Within PBEsol, oxygen-site chlorine (Cl_O) (site 2 of 2) in TiSn2O6 in P4_2/mnm (1 out of 24) (remark: doubtful: the moment doesn't fit the electron count, so bands are partly filled on this k-mesh) is found to have a total magnetic moment per cell of 0.785 Bohr magnetons and a largest local spin magnetic moment μ_spin of 0.173 Bohr magnetons. The (010) face of YScIn2N4 in P2_1/m (d_slab = 6.6 Å) was studied in HSE06, where its calculated E_g (direct) equals 1.205 eV. Within r²SCAN, SnSb3 in R-3m is found to have a unit-cell parameter a of 8.594 Å, a c of 11.63 Å, a crystal density of 6.483 g/cm3, a mean nearest-neighbour distance of 2.889 Å and a shortest interatomic distance d_min of 2.859 Å. The (0001) surface of hexagonal LaH3O3 in P63/m (5.7 Å film) was studied in HSE06, where its ionization potential (IP) equals 6.48 eV. Within HSE06, the (010) face of Nb3MoRu2 in Cmmm (d_slab = 13.4 Å) is found to have a work function φ of 4.51 eV. InSn in I41/amd was studied in HSE06 (remark: doubtful), where its electronic density of states near the Fermi level (within about 0.2 eV) equals 0.423 states/eV per atom. Within PBEsol+SOC, FeCuO3 in R-3 (remark: not the ground state) is found to have a net spin moment of 0.56 μB per atom. A neutral Sb vacancy in Ti6PdSb2 in P31m (27-atom cell) was studied in r²SCAN, where its electronic density of states near the Fermi level (within about 0.4 eV) equals 1.059 states/eV per atom. The (0001) surface of TiMo4 in R-3m (9.1 Å film) was studied in optB86b-vdW, where its electronic density of states near the Fermi level (within about 0.2 eV) equals 0.799 states/eV per atom. A (100) film of HfTi2Al2 (thickness ≈ 7 Å, indices referred to the ordered cell, In substituted for the outermost Al) was studied in HSE12s, where its work function φ equals 4.04 eV. Within TM, the (110) face of ScZrRh2 in Fm-3m (d_slab = 11.4 Å) is found to have a work function φ of 4.09 eV. The (100) face of SrMgPd2Ga in I-4m2 (d_slab = 4.2 Å) was studied in HSE06 (remark: doubtful: it includes the strain energy of another functional's geometry), where its surface energy γ equals 0.84 J/m^2. Zr6CoSe2 in P31m was studied in PBEsol+DMFT, where its largest persistent d-electron local moment in the paramagnet equals 0.119 Bohr magnetons and its largest instantaneous d-shell moment m_inst equals 1.454 Bohr magnetons. Within r²SCAN, the (100) face of Ta2NbW5 in I4/mmm (d_slab = 11.3 Å) is found to have a work function φ of 4.78 eV. L21 YAg2In was studied in LDA, where its electronic density of states near the Fermi level (within about 0.2 eV) equals 0.359 states/eV per atom and its average Fermi velocity equals 7.319 10⁵ m/s. Nitrogen-site carbon (C_N) in H4MnAs3NS6 in R3 (1 out of 4) was studied in r²SCAN, where its total magnetic moment per cell equals 19 Bohr magnetons and its largest local spin magnetic moment μ_spin equals 4.434 Bohr magnetons. Within PET-OMat-S (machine-learned potential), NaAgIn2Te4 in I-42m is found to have a ΔH_f of -0.43 eV atom⁻¹. Neutral antisite silver on the gold sublattice (Ag_Au) in AuAg2 in I4/mmm (27-atom simulation cell, Au-rich chemical potentials) was studied in r2SCAN+SOC (remark: doubtful: it includes the strain energy of another functional's geometry), where its formation energy equals 0.17 eV. A neutral Sr vacancy in Sr3Rh2Cu in R-3c (24-atom cell) was studied in r2SCAN+rVV10, where its electronic density of states near the Fermi level (within about 0.4 eV) equals 0.521 states/eV per atom. Within PBEsol, the (110) face of In3Ga2Te5 in I4/mmm (d_slab = 9.1 Å) is found to have a work function φ of 4.61 eV. Within PBEsol, FePd3Pt in Cm is found to have a bulk modulus B of 212 GPa. The (11-20) face of Ba2SrZn2Ga2 in R-3m (d_slab = 6.7 Å) was studied in r²SCAN, where its work function φ equals 2.68 eV. TaNbWMo3 in P2_1/m was studied in SevenNet-l3i5 (machine-learned potential), where its bulk modulus B equals 231 GPa. Within r2SCAN+rVV10, a neutral interstitial hydrogen atom (H_i) in NbWMo2Se8 in Cm (24-atom simulation cell) is found to have an electronic density of states near the Fermi level (within about 0.4 eV) of 0.326 states/eV per atom. Within vdW-DF3-opt1, the (110) face of RuRhAlSi in F-43m (d_slab = 4.2 Å) (remark: doubtful) is found to have an electronic density of states near the Fermi level (within about 0.2 eV) of 0.730 states/eV per atom. Ca substituting for Mg in Ba2MgMoO6 in Fm-3m (1 in 4) was studied in HSE06 (remark: doubtful: it includes the strain energy of another functional's geometry), where its energy of substitution equals -0.07 eV. MgYCo3Cu in R3m was studied in SevenNet-l3i5 (machine-learned potential), where its bulk modulus B equals 110 GPa. Within PET-OMat-S (machine-learned potential), ZnCd5S2SeTe3 in Cm is found to have an isotropic shear modulus μ (Hill approximation) of 15.93 GPa, a Young's modulus (Voigt–Reuss–Hill average) of 42.41 GPa, a highest Gamma-point phonon wavenumber of the calculated cell of 261.6 cm-1, a mixing energy relative to Cd6S2SeTe3 and Zn6S2SeTe3 in the Cm structure of 6.676 meV/atom, a Poisson's ratio from the Hill-averaged bulk and shear moduli of 0.331 and a longitudinal sound speed in the polycrystalline material of 3.473 km/s. The (001) face of IrNi2 in I4/mmm (d_slab = 15.4 Å) was studied in OFR2, where its calculated band gap E_g equals 0.00 eV. LaAuAs in P6_3/mmc was studied in vdW-DF-cx, where its electronic density of states near the Fermi level (within about 0.4 eV) equals 0.650 states/eV per atom. Within r²SCAN, the (110) surface of Mg4ZnGa in P4/mmm (4.6 Å film) is found to have an electronic density of states near the Fermi level (within about 0.2 eV) of 0.442 states/eV per atom. Tantalum-site manganese (Mn_Ta) (site 2 of 2) in 6R-tantalum(IV) selenide in R3m (1 out of 8) was studied in rVV10, where its energy of substitution equals 1.17 eV.